DFT results

[HSE06 ΔSCF on r2SCAN+rVV10 geometries] fluorinated monoclinic HfO2(001), with 7.6 bridging F per nm², F atom (bonded to C; one of 2 alike) of intact adsorbed CHF3, coverage 0.95 per nm² (remark: not checked against measurements; one of several forms of this termination; the surface is metastable, as it has a lower form): ΔBE(F 1s) vs. F bonded to C in CHF₃(g) = -0.24 eV
[r2SCAN ΔSCF on r2SCAN+rVV10 geometries] fluorinated wurtzite ZnO(10-10), with 11.9 F per nm², F atom (bonded to Zn of the surface) of reacted ClF3 (split into ClF2 (on O and Zn) and F (on Zn)), coverage 0.75 per nm² (remark: not checked against measurements; the surface is metastable, as it has a lower form; other products may be lower): core-level F 1s binding-energy shift relative to F bonded to Cl in gaseous ClF₃, a mean over 3 such atoms = -3.02 eV, ΔE_IS(F 1s) relative to F bonded to Cl in gaseous ClF₃, averaged over 3 such F atoms = -1.59 eV, final-state component of the F 1s core-level shift (CLS) vs. F bonded to Cl in gas-phase ClF₃, mean of 3 such atoms = -1.43 eV
[r2SCAN ΔSCF on r2SCAN+rVV10 geometries] Ru(0001) surface with a 1/4 ML p(2×2) oxygen adlayer in hcp hollow sites, F atom (bonded to C) of intact adsorbed CF2, adsorbate coverage of 0.99 per nm² (remark: not checked against measurements; at best metastable, as a reacted form is lower): F 1s BE shift (after adding the work function of the surface without adsorbates, reference: F attached to C in CF₂ vapor) = -4.43 eV, F 1s BE shift, initial-state part (adsorbate-free surface WF added, reference: F bonded to C in gas-phase CF₂) = -0.96 eV, F 1s BE shift due to final-state effects, referenced to F bound to C in CF₂ vapor (WF of the adsorbate-free surface added to the BE) = -3.47 eV